Calculated properties

Crystal & Space group & Case & Theory & avg. 1NN radial relaxation around the defect (+ outward, − inward) [Å] & Largest atomic shift in the host crystal [Å] \\
\hline
In6PAs5 & R3 & neutral As on the In site (site 4 of 4), periodic cell with 48 atoms & DFT (r2SCAN) & -0.013 & 0.021 \\
NiAs-type AlP & P63/mmc & neutral Al-on-P antisite, 72-atom cell & DFT (r2SCAN) & 0.186 & 0.205 \\
NiCoCuS4 & Imma & neutral Cu vacancy, periodic cell with 28 atoms & DFT (r2SCAN) & 0.019 & 0.033 \\
Au4In4Sn3Sb & P1 & neutral Au vacancy (next to 5 In and 3 Sn), 36-atom cell & DFT (r2SCAN) & -0.158 & 0.219 \\
ZnNb4Si & P4/mcc & neutral Zn on the Si site, periodic cell with 24 atoms & DFT (r2SCAN) & 0.017 & 0.026 \\
ordered Nb3Al0.5Ga0.5 & Pm-3 & neutral Nb on the Ga site, periodic cell with 32 atoms & DFT (r2SCAN) & 0.019 & 0.044 \\
Zr4SiC2 & P2_1/m & neutral Si vacancy, periodic cell with 28 atoms & DFT (r2SCAN) & -0.083 & 0.221 \\
Ta3Mo5 & Im-3m & neutral Ta vacancy, 32-atom cell & DFT (r2SCAN) & -0.054 & 0.055 \\
Sc3BC3 & P4/mmm & neutral C vacancy (next to 6 Sc), periodic cell with 28 atoms & DFT (r2SCAN) & 0.095 & 0.106 \\
GaRh3CaGe & P-6m2 & neutral Ca vacancy, periodic cell with 36 atoms & DFT (r2SCAN) & -0.037 & 0.613 \\
Al2TaNbO8 & C2 & neutral Ta-on-Al antisite (site 1 of 2), 24-atom cell & DFT (r2SCAN) & 0.094 & 0.177 \\
CaSrSi & F-43m & neutral Sr vacancy, periodic cell with 24 atoms & DFT (r2SCAN) & 0.087 & 0.206 \\
ZnIr4La2Ge3 & P-4m2 & neutral Ge on the Ir site (site 1 of 3), periodic cell with 30 atoms & DFT (r2SCAN) & 0.070 & 0.072 \\
Au5AgGa2 & I4/mcm & neutral Au vacancy (6-fold site), 32-atom cell & DFT (r2SCAN) & -0.119 & 0.135 \\
Ge8SSe3Te4 & Pm & neutral Te vacancy (site 1 of 4), periodic cell with 32 atoms & r2SCAN+rVV10 & -0.274 & 0.798 \\
Sr4YTe5 & I4/m & neutral Y-on-Te antisite (next to 4 Sr and 2 Y), 30-atom cell & DFT (r2SCAN) & 0.222 & 0.224 \\